DFT results

Formula, Symmetry, Case, Functional, Nearest-neighbor distance averaged over all atoms [Å], Shortest W–X distance (X in the first shell) [Å], Maximum first-shell bond length around tungsten [Å]
ZrW2S5Se, #8, +2.25% biaxial (001) strain at constant perpendicular cell length, r²SCAN+rVV10, 2.463, 2.381, 2.833